First-principles data

Br₈Mg₃Sn (R3̄m, rhombohedral) by r²SCAN+rVV10 shifted to the HSE06 gap → n⊥c (λ = 589 nm) 2.07, refractive index along the c axis at 589 nm 2.00
KSb2Cl7 (P-1) by r²SCAN+rVV10 shifted to the HSE06 gap → refractive index at 589 nm for light polarized at 40° to a 1.99, refractive index n at 55° from [010] (λ = 589 nm) 2.04, refractive index n at 36° from [010] (λ = 589 nm) 2.08
Br₆Na₂Te (R3̄, rhombohedral) by r²SCAN shifted to the HSE06 gap + spin-orbit coupling → n⊥c (λ = 589 nm) 2.44, refractive index along the c axis at 589 nm 2.45
Bi₃LaMg₃ (P6₃/m, hexagonal) by r²SCAN shifted to the HSE06 gap + spin-orbit coupling → n⊥c (λ = 589 nm) 3.16, refractive index along the c axis at 589 nm 3.40
CdCl₈Li₂Pu (P2/m, monoclinic) by r²SCAN+rVV10 shifted to the HSE06 gap → refractive index at 589 nm for light polarized at 39° to a 1.92, n (E ∥ b, λ = 589 nm) 1.97, principal refractive index at 589 nm (axis inclined 42° to c) 2.13
CDyF₂Ho (P3m1, trigonal) by r²SCAN shifted to the HSE06 gap → n⊥c (λ = 589 nm) 3.52, refractive index along the c axis at 589 nm 2.52
Ge₂N₆Sr₅ (C2/c, monoclinic) by r²SCAN shifted to the HSE06 gap → principal refractive index at 589 nm (axis inclined 4° to c) 2.32, n (λ = 589 nm, E nearly ⊥ bc) 2.36, n (E ∥ b, λ = 589 nm) 2.38
Br₂I₂PdRb₂ (Pmm2, orthorhombic) by r²SCAN+rVV10 shifted to the HSE06 gap → refractive index along the a axis at 589 nm 1.72, n (E ∥ b, λ = 589 nm) 2.15, refractive index along the c axis at 589 nm 2.11
MgZnO2 (Pna21) by r²SCAN shifted to the HSE06 gap → refractive index along the a axis at 589 nm 1.80, n (E ∥ b, λ = 589 nm) 1.80, refractive index along the c axis at 589 nm 1.81
KLiMoO4·H2O (Pbca) by r²SCAN shifted to the HSE06 gap → refractive index along the a axis at 589 nm 1.76, n (E ∥ b, λ = 589 nm) 1.79, refractive index along the c axis at 589 nm 1.75
(NH4)2MoCl6 (C2/m) by r²SCAN+U+rVV10 shifted to the HSE06 gap → index of refraction for 589 nm light polarized perpendicular to the bc-plane 1.91, n (E ∥ b, λ = 589 nm) 2.26, refractive index along the c axis at 589 nm 2.26
AgCl₄Mg (P2₁/c, monoclinic) by r²SCAN+rVV10 shifted to the HSE06 gap → principal refractive index at 589 nm (axis inclined 22° to c) 1.51, n (E ∥ b, λ = 589 nm) 1.54, refractive index at 589 nm for light polarized at 52° to a 2.03
Ag₂K₂Se₄Zr (C222, orthorhombic) by r²SCAN+rVV10 shifted to the HSE06 gap → refractive index along the a axis at 589 nm 2.52, n (E ∥ b, λ = 589 nm) 2.54, refractive index along the c axis at 589 nm 2.50
cadmium(II) selenide (P6₃mc, hexagonal) by r²SCAN+rVV10 shifted to the HSE06 gap → n⊥c (λ = 589 nm) 2.67, refractive index along the c axis at 589 nm 2.68 [experiment: CdSe (hexagonal, 6mm, P63mc): refractive index 2.452 (single crystal, at 10000 nm, along c); CdSe (wurtzite, P63mc): refractive index 2.5 (at 1400 nm, in the basal plane, 300 K)]
ClS₃Tl (P1̄, triclinic) by r²SCAN+rVV10 shifted to the HSE06 gap → refractive index n at 19° from [010] (λ = 589 nm) 2.21, principal refractive index at 589 nm (axis inclined 35° to c) 2.29, refractive index at 589 nm for light polarized at 3° to a 2.76
Co₃MnO₈ (R3̄m, rhombohedral) by r²SCAN+U+rVV10 shifted to the HSE06 gap → n⊥c (λ = 589 nm) 3.34, refractive index along the c axis at 589 nm 2.53
BaCrF₆In (P3m1, trigonal) by r²SCAN+U shifted to the HSE06 gap → n⊥c (λ = 589 nm) 1.80, refractive index along the c axis at 589 nm 1.78
CaF₆LiRh (P3̄1c, trigonal) by r²SCAN shifted to the HSE06 gap → n⊥c (λ = 589 nm) 1.57, refractive index along the c axis at 589 nm 1.56
AsO₁₂Pu₃Rb₂ (P1, triclinic) by r²SCAN shifted to the HSE06 gap → principal refractive index at 589 nm (axis inclined 51° to c) 2.11, refractive index at 589 nm for light polarized at 22° to a 2.31, refractive index n at 38° from [010] (λ = 589 nm) 2.45
Ba2MnTe3 (Pnma) by r²SCAN+rVV10 shifted to the HSE06 gap → refractive index along the a axis at 589 nm 2.76, n (E ∥ b, λ = 589 nm) 2.79, refractive index along the c axis at 589 nm 2.78
BaO₇Rb₂Ta₂ (I4/mmm, tetragonal) by r²SCAN shifted to the HSE06 gap → n⊥c (λ = 589 nm) 2.00, refractive index along the c axis at 589 nm 2.04
NaO₆TeV (P3̄1c, trigonal) by r²SCAN shifted to the HSE06 gap → n⊥c (λ = 589 nm) 2.32, refractive index along the c axis at 589 nm 2.06
C₁₁H₉N₃O₄ (P2₁/m, monoclinic) by r²SCAN+rVV10 shifted to the HSE06 gap → n (E ∥ b, λ = 589 nm) 1.66, refractive index at 589 nm for light polarized at 56° to a 1.76, principal refractive index at 589 nm (axis inclined 28° to c) 1.96
C₂H₁₀MgN₈O₄ (P2₁/c, monoclinic) by r²SCAN+rVV10 shifted to the HSE06 gap → principal refractive index at 589 nm (axis inclined 17° to c) 1.47, refractive index at 589 nm for light polarized at 23° to a 1.71, n (E ∥ b, λ = 589 nm) 1.74